DFT results

crystal, symmetry, method, result
tetragonal Y2Co3IrP4, "P-4m2, #115", r²SCAN, nearest neighbours (Co–P) 2.21 Å; nearest neighbours (Ir–P) 2.38 Å; nearest neighbours (Y–P) 2.93 Å
Hf2ZrIr9, P4/mmm, r²SCAN, nearest neighbours (Ir–Ir) 2.78 Å; nearest neighbours (Hf–Ir) 2.79 Å; nearest neighbours (Zr–Ir) 2.79 Å
tetragonal HfRh5Zn2, "I4/mmm, #139", r²SCAN, nearest neighbours (Rh–Zn) 2.60 Å; nearest neighbours (Hf–Rh) 2.74 Å; nearest neighbours (Rh–Rh) 2.74 Å
tetragonal Zr2PtAl2, "P4/mbm, #127", r²SCAN, nearest neighbours (Pt–Al) 2.50 Å; nearest neighbours (Zr–Al) 2.79 Å
orthorhombic PdIn6Sn2, "Amm2, #38", r²SCAN, nearest neighbours (Pd–In) 2.81 Å; nearest neighbours (In–Sn) 2.96 Å
monoclinic Rb2NaTlBr4, "P2/m, #10", r²SCAN+rVV10, nearest neighbours (Na–Br) 3.08 Å; nearest neighbours (Tl–Br) 3.27 Å; nearest neighbours (Rb–Br) 3.32 Å
monoclinic KNaZrSe3, "C2/c, #15", r²SCAN+rVV10, nearest neighbours (Zr–Se) 2.49 Å; nearest neighbours (Na–Se) 2.78 Å; nearest neighbours (K–Se) 3.52 Å
triclinic C36H34CoN2O6, "P-1, #2", r²SCAN+rVV10, nearest neighbours (H–C) 1.08 Å; nearest neighbours (C–O) 1.25 Å; nearest neighbours (N–C) 1.33 Å; nearest neighbours (C–C) 1.36 Å; nearest neighbours (Co–O) 2.05 Å